Simulation summary

compound, symmetry, case, functional, remark, result
trigonal hafnium niobium aluminum carbide (Hf3NbAl2C2), "P3m1, No. 156", "(11-20) surface, d_slab = 8.0 Å", optB88-vdW, doubtful: it includes the strain energy of another functional's geometry, surface formation energy 2.55 J m-2
monoclinic Hf2In intermetallic, "P2_1/m, No. 11", -, HSEsol, -, volume per atom 21.3 Å³/atom
cubic hafnium iron germanide (HfFe2Ge), "Fm-3m, No. 225", "(110) surface, d_slab = 8.4 Å", PBEsol, -, surface formation energy 2.30 J m-2
rhombohedral ordered In0.25Ga0.75P0.875As0.125, "R3m, No. 160", "Cd incorporated on the Ga sublattice (Cd_Ga) (site 6 of 6), 1 out of 18", r2SCAN+SOC, doubtful: it includes the strain energy of another functional's geometry, energy of substitution 1.46 eV
M'-gadolinium tantalate, -, -, r2SCAN, -, maximum local spin moment 6.751 μB
Ge7S2Se3Te2, Cm, -, HSE06, -, theoretical maximum bandgap in the neighbourhood of the Fermi energy 0.364 eV; theoretical energy of the lowest unoccupied state relative to the highest occupied state 0.364 eV
tetragonal La5Zn2Sn intermetallic, "I4/mcm, No. 140", "Cu incorporated on the Zn sublattice (Cu_Zn), 1 out of 8", r2SCAN, -, energy of substitution 0.40 eV
rhombohedral lithium calcium lead chloride (Li2CaPbCl6), "R3, No. 146", "Cd incorporated on the Li sublattice (Cd_Li) (site 2 of 2), 1 out of 8", PBEsol, -, total magnetic moment per cell 1 μB; maximum local spin moment 0.252 μB
tetragonal calcium palladium gallium germanide (CaPd2GaGe), "P4/nmm, No. 129", -, PET-OMAD-S (machine-learned potential), -, C44 28.85 GPa; VRH Poisson's ratio 0.409; polycrystalline longitudinal elastic wave velocity v_l 3.998 km s⁻¹; polycrystalline transverse sound velocity 1.571 km s⁻¹; Debye temperature from elastic constants 200.9 K
monoclinic AsSeCl, "C2/m, No. 12", "sheet, 2-layer", PBEsol+D3, -, ionization energy 5.74 eV
tetragonal perovskite lead titanate, -, -, Hartree-Fock, doubtful: it relaxed to a cell whose proportions differ from the given one's by over 8%, theoretical maximum bandgap in the neighbourhood of the Fermi energy 10.28 eV; theoretical energy of the lowest unoccupied state relative to the highest occupied state 10.28 eV
monoclinic TlGeF2Br, "P2_1/m, No. 11", -, rVV10, without LO-TO splitting, maximum zone-center phonon frequency (no LO-TO splitting) 486 1/cm
monoclinic lutetium pyrogermanate, "C2/m, No. 12", "neutral Ge monovacancy (V_Ge), 33 atoms per supercell", HSE06, doubtful, theoretical maximum bandgap in the neighbourhood of the Fermi energy 2.880 eV
orthorhombic Ti2Ru3Ir3Al4 intermetallic, "Imm2, No. 44", -, PBEsol, -, density of states within about 0.4 eV of the Fermi energy 0.275 states/eV per atom
Na2TiNi2S4, P-1, "Pt substituting for Ni, 1 in 6", LDA, -, density of states within about 0.4 eV of the Fermi energy 0.546 states/eV per atom
Nb5Ag, P2/m, -, vdW-DF2, -, density of states within about 0.4 eV of the Fermi energy 0.990 states/eV per atom
Hf6ZrTiN2, Fm-3m, -, r2SCAN, -, polycrystalline transverse sound velocity 2.728 km s⁻¹; Debye temperature from elastic constants 344.9 K
tetragonal Ta5W4Ru intermetallic, "P4/mmm, No. 123", "(110) surface, d_slab = 4.5 Å", PBEsol, -, work function Φ 4.68 eV
Au2GaSn2, Cmc21, "Cd substituting for Ga, 1 in 6", r2SCAN, -, energy of substitution 0.33 eV
tetragonal NbIr2Cu intermetallic, "I4/mmm, No. 139", -, HSE06, -, density of states within about 0.2 eV of the Fermi energy 0.375 states/eV per atom; Fermi velocity averaged over the Fermi surface 6.998 10⁵ m/s
trigonal ordered Ga0.5Al0.5Se0.875S0.125, "P3m1, No. 156", "neutral Al monovacancy (V_Al) (site 2 of 4), 48 atoms per supercell", LDA, "doubtful: the moment doesn't fit the electron count, so bands are partly filled on this k-mesh", total magnetic moment per cell 0.505 μB; maximum local spin moment 0.066 μB
tetragonal scandium zirconium tantalum oxide (ScZrTaO6), "P4_2nm, No. 102", "neutral Ta monovacancy (V_Ta), 36-atom supercell, referenced to the pure elements", r2SCAN+rVV10, doubtful: it includes the strain energy of another functional's geometry, formation enthalpy 18.98 eV
Rh4PtAl5, P4/mmm, "neutral Rh vacancy (site 1 of 2), 40-atom cell, from the pure elements", LAK, doubtful: it includes the strain energy of another functional's geometry, formation enthalpy 2.13 eV
RbKMgH4, I4mm, -, sX-LDA, -, theoretical minimum vertical band gap 4.060 eV
AsSe2, -, "neutral Se monovacancy (V_Se) (next to 1 As) in a sheet, 30 atoms per supercell", HSE06, doubtful, ionization energy 5.43 eV
hexagonal zirconium vanadium telluride (Zr6VTe2), "P-62m, No. 189", "Br incorporated on the Te sublattice (Br_Te), dopant: Br, 25%", r2SCAN+SOC, -, density of states within about 0.4 eV of the Fermi energy 0.873 states/eV per atom
orthorhombic Mn3Al3Si2Ge, "Fmm2, No. 42", -, SevenNet-0 (machine-learned potential), -, formation energy -0.33 eV per atom
tetragonal NbNi2Al3 intermetallic, "P4/mmm, No. 123", "(110) surface, d_slab = 8.1 Å", PET-OMat-S (machine-learned potential), -, surface formation energy 1.69 J m-2
tetragonal CaLa2Pt2 intermetallic, "P4/mbm, No. 127", "(100) surface, d_slab = 11.9 Å", MS-B86bl, -, work function Φ 2.59 eV
hexagonal La2Se2HF, "P-6m2, No. 187", "neutral La monovacancy (V_La) (next to 3 F), 24 atoms per supercell", HSE06, -, theoretical energy of the lowest unoccupied state relative to the highest occupied state 0.067 eV
triclinic ordered Al0.625In0.25Ga0.125Sb0.5As0.5, "P1, No. 1", -, r2SCAN, -, hole effective mass m_h* harmonically averaged over directions 0.234 m_e; Al5Ga3Sb4As4–Al5In3Sb4As4 mixing energy (Cm endmembers as reference) 3.627 meV per atom
triclinic Pb3Cd4S5Se2, "P1, No. 1", "Al incorporated on the Pb sublattice (Al_Pb) (site 3 of 3), 1 out of 6", MS1, doubtful: it includes the strain energy of another functional's geometry, energy of substitution -0.27 eV